Simulation summary

| formula | space group | case | functional | remark | result |
|---|---|---|---|---|---|
| HfO2 | P42/nmc | Sr on Hf's site | r²SCAN | this charge state isn't settled | Bader charge of the Sr atom in charge state 0 1.60 e; Bader charge of the Sr atom in charge state -2 1.57 e |
| the gas-phase abstraction Ru(CH3)Cp(CO)2 + NH2 → Ru(CH2)Cp(CO)2 + NH3 | - | - | transition-state theory with Eckart tunneling on PBE0-D3(BJ)//ωB97X-D3(BJ) | not checked against measurements | log10(k∞/cm³ molecule⁻¹ s⁻¹) at 100 °C -13.7; log10(k∞/cm³ molecule⁻¹ s⁻¹) at 200 °C -13.6; log10(k∞/cm³ molecule⁻¹ s⁻¹) at 300 °C -13.5; log10(k∞/cm³ molecule⁻¹ s⁻¹) at 400 °C -13.4 |